Computed values

SnGe₅N₈ [R3̄m, No. 166] (-0.8% isotropic strain within the (112̄0) plane) was studied in r²SCAN, where its cell parameter a equals 5.872 Å, its c equals 14.48 Å, its mass per unit volume equals 6.802 g cm⁻³, its mean nearest-neighbour (NN) spacing equals 1.932 Å, its shortest Ge–neighbor distance in the first coordination shell equals 1.878 Å and its maximum first-shell bond length around germanium equals 2.033 Å.
NbTa₂TiC₄ [Cmmm, No. 65] (-1.6% isotropic strain within the (001) plane) was studied in DFT-LDA, where its cell parameter a equals 6.108 Å, its lattice parameter b equals 8.642 Å, its c equals 3.135 Å, its mass per unit volume equals 11.05 g cm⁻³, its mean nearest-neighbour (NN) spacing equals 2.154 Å and its shortest Ti–neighbor distance in the first coordination shell equals 2.133 Å.
V₂TiHfO₈ [Cm, No. 8] was studied in GGA-PBEsol, where its cell parameter a equals 10.55 Å, its lattice parameter b equals 3.855 Å, its c equals 7.475 Å, its mass per unit volume equals 5.359 g cm⁻³, its mean nearest-neighbour (NN) spacing equals 1.862 Å and its β (conventional cell) equals 111.6 deg.
Fe₄Nb₉Ge [I4/mcm, No. 140] was studied in GGA-PBE, where its cell parameter a equals 13.29 Å and its c equals 5.073 Å.
Within GGA-PBE, AlGaYN₃ [Cm, No. 8] (-1.5% [100] uniaxial strain) is found to have a cell parameter a of 5.768 Å, a lattice parameter b of 10.32 Å, a c of 5.249 Å, a mass per unit volume of 4.838 g cm⁻³, a mean nearest-neighbour (NN) spacing of 1.977 Å and a shortest Ga–neighbor distance in the first coordination shell of 1.936 Å.
Within PBE+D3(BJ), Ga₂In₂SSe₃ [P3m1, No. 156] (-1.5% isotropic strain within the (0001) plane) is found to have a cell parameter a of 3.783 Å, a mass per unit volume of 5.208 g cm⁻³, a mean nearest-neighbour (NN) spacing of 2.525 Å, a shortest Se–neighbor distance in the first coordination shell of 2.482 Å and a maximum first-shell bond length around selenium of 2.608 Å.
TiW₂GeSi₅ [I4mm, No. 107] was studied in GGA-PBEsol, where its cell parameter a equals 3.206 Å, its c equals 24.11 Å, its mass per unit volume equals 8.423 g cm⁻³, its mean nearest-neighbour (NN) spacing equals 2.620 Å, its shortest Si–neighbor distance in the first coordination shell equals 2.606 Å and its maximum first-shell bond length around silicon equals 2.806 Å.
Within PBE+U, FeLiNaF₄ [Imma, No. 74] is found to have a cell parameter a of 6.370 Å, a lattice parameter b of 6.512 Å and a c of 8.737 Å.
AlGa₂InSb₄ [Pmm2, No. 25] (-1.6% isotropic strain within the (001) plane) was studied in r²SCAN, where its cell parameter a equals 4.345 Å, its lattice parameter b equals 4.349 Å, its c equals 12.69 Å, its mass per unit volume equals 5.321 g cm⁻³, its mean nearest-neighbour (NN) spacing equals 2.673 Å and its shortest Ga–neighbor distance in the first coordination shell equals 2.651 Å.
Within GGA-PBEsol, Ir₄SiGe [P6̄m2, No. 187] is found to have a cell parameter a of 4.190 Å, a c of 5.468 Å, a mass per unit volume of 17.37 g cm⁻³ and a mean nearest-neighbour (NN) spacing of 2.509 Å.
AlNiLa₂O₆ [P4/mmm, No. 123] (P = 5 GPa) was studied in GGA-PBE, where its cell parameter a equals 3.804 Å, its c equals 7.537 Å, its mass per unit volume equals 6.996 g cm⁻³, its mean nearest-neighbour (NN) spacing equals 2.045 Å and its mean Ni-site bond distance (CN = 6) equals 1.897 Å.
NiCuF₄ [Cmmm, No. 65] (+3% [100] uniaxial strain) was studied in GGA-PBE (remark: doubtful), where its cell parameter a equals 6.852 Å, its lattice parameter b equals 6.752 Å, its c equals 3.081 Å, its mass per unit volume equals 4.619 g cm⁻³, its mean nearest-neighbour (NN) spacing equals 2.032 Å and its shortest F–neighbor distance in the first coordination shell equals 2.017 Å.